First-principles data

At the DFT (PBEsol) level, Ru3Co2Rh3 (Pmm2) (at 5 GPa) shows a mean atomic volume of 12 Å³ per atom.